1. VWS4 in Cmm2: r2SCAN+D3(BJ) formation enthalpy -1.01 eV atom⁻¹
2. Al3CuNi2 in Cmmm: SOGGA (remark: doubtful: it includes the strain energy of another functional's geometry) formation enthalpy -0.54 eV atom⁻¹
3. Ca2Pd2Al2SiGe in Pm, 2 + 2 superlattice: DFT (r2SCAN) formation enthalpy -0.64 eV atom⁻¹
4. cubic perovskite NbSrO3: RPA@r2SCAN formation enthalpy -3.02 eV atom⁻¹
5. hexagonal FeGe: optB86b-vdW (remark: doubtful: it includes the strain energy of another functional's geometry) formation enthalpy -0.15 eV atom⁻¹
6. InScAg2S4 in I-4, 1:1 superlattice: hybrid DFT (HSE06) formation enthalpy -0.91 eV atom⁻¹
7. Sn2Ag3Cu3 in Pmm2, 1:1 superlattice: DFT (r2SCAN) formation enthalpy 0.11 eV atom⁻¹
8. Hf2CSe in R3m: MACE-MPA-0 (machine-learned potential) formation enthalpy -1.17 eV atom⁻¹
9. TiNb in Pmmn: r2SCAN+SOC (remark: doubtful: it includes the strain energy of another functional's geometry) formation enthalpy 0.05 eV atom⁻¹
10. RhNiCs2S4 in P2/m, 3:3 superlattice: PET-OMat-S (machine-learned potential) formation enthalpy -0.55 eV atom⁻¹
11. HfZrCN in P-3m1, 4 + 4 superlattice: DFT-PBEsol formation enthalpy -1.46 eV atom⁻¹
12. RuCo3NbTa in P2/m, 1:1 superlattice: DFT-PBEsol formation enthalpy -0.19 eV atom⁻¹